At the r2SCAN level, Cu2Ga2Al (P-3m1, #164) shows a mean atomic volume of 14.8 Å³ per atom.

At the PBEsol level, ReFeCo (P3m1, #156) (remark: without LO-TO splitting) shows a highest Γ-point phonon frequency of 289 cm^-1.

At the optB88-vdW level, Cu2IrHg (P4/mmm, #123) shows a density of states within about 0.2 eV of the Fermi energy of 0.546 states/eV per atom and an average vF of 4.534 10⁵ m/s.

According to PBEsol, Cs2SbF5 (Cmcm, #63) has an ε∞ (isotropic average) of 2.549 and a long-wavelength index of refraction (isotropic average) of 1.597.

According to PBEsol, YScPdZn (Amm2, #38) has a ν_VRH of 0.397, a longitudinal wave velocity of the polycrystalline aggregate of 4.109 km s⁻¹, a transverse sound velocity vt of the polycrystalline aggregate of 1.697 km s⁻¹ and a Debye characteristic temperature from elastic data of 209.8 K.

At the LDA level, Ca3Zn (P-6m2) (remark: doubtful) shows an average vF of 2.177 10⁵ m/s.

According to TASK, Mg2HgSTe2 (Imm2, #44) has an electron effective mass of 0.27 m_e.

At the HSE06 level, WNi2 (Immm, #71) shows a mean atomic volume of 12.0 Å³ per atom.

According to HISS, Ag3AlGa2O6 (C2/m, #12) has a calculated bandgap of 3.20 eV.

According to PBEsol, ZrRh2Ag (P4/mmm, #123) has a density of states within about 0.2 eV of the Fermi energy of 0.899 states/eV per atom, an average vF of 2.958 10⁵ m/s, a G_VRH of 89.30 GPa, a Young's modulus (Voigt–Reuss–Hill average) of 233.1 GPa, an elastic stiffness constant C11 of 283.6 GPa and an elastic stiffness constant C12 of 140.2 GPa.

According to r2SCAN+rVV10, Mg2AuAg (P4/mmm) has a ΔHf of -0.42 eV per atom.

At the HSE06 level, K2SeS (P63mc, #186) shows a calculated bandgap of 2.15 eV.

According to PET-OMAD-S (machine-learned potential), SiGe (P3m1, #156) (at 3 GPa) has a lowest optical phonon frequency at Γ (imaginary shown as negative) of 52.06 cm^-1.

According to PBEsol, TaRuCoCu (F-43m) has a K0 of 245 GPa.

According to r2SCAN, LaRh2Zn4 (I4/mmm, #139) has a mean atomic volume of 16.3 Å³ per atom.

According to HSE06+D3(BJ), NbSnS2Se2 (P-6m2, #187) (at 1 GPa) (remark: without LO-TO splitting) has a highest Γ-point phonon frequency of 385 cm^-1.

According to HISS, Ta2MoN3 (R32) (+2% uniaxial strain along [0001]) has a mean atomic volume of 10.4 Å³ per atom.

At the HSE06 level, ZrZnCoAl (F-43m) shows a K0 of 149 GPa.

At the rev-vdW-DF2 level, Na2TaBiO6 (R3, #146) (+1.6% biaxial strain parallel to (0001), zero out-of-plane strain) shows a strain-induced change in total energy of 5.218 meV atom⁻¹ and an average in-plane stress (σxx + σyy)/2 (tensile > 0) of 4.344 GPa.

At the r2SCAN level, Sc3In2N5 (Immm) (remark: doubtful) shows an electron effective mass of 0.51 m_e.

At the MS-PBEl level, chalcopyrite AgInSe2 (I-42d, #122) shows a ΔHf of -0.38 eV per atom. Experimentally, AgInSe2 (I-42d) has a formation enthalpy of -241.8 kJ/mol.

At the PBEsol level, SrIn4Bi2 (C2/m) (on the lattice of BaIn4Bi2) (remark: without LO-TO splitting) shows a highest Γ-point phonon frequency of 113 cm^-1.

According to rVV10, W2Mo2S7Se (P3m1, #156) (ε_biax = -0.75% in the (0001) plane) has a strain-induced change in total energy of 1.725 meV atom⁻¹ and an average in-plane stress (σxx + σyy)/2 (tensile > 0) of -1.972 GPa.

At the SevenNet-0 (machine-learned potential) level, BaPt2Al2 (I4/mmm, #139) shows a K0 of 73 GPa.